r2SCAN run on Mg30CuCaO32 (P4/mmm, tetragonal), temp. 600 K finished: ω at 50% κ_ph accumulation = 70 cm⁻¹, ω at 90% κ_ph accumulation = 283 cm⁻¹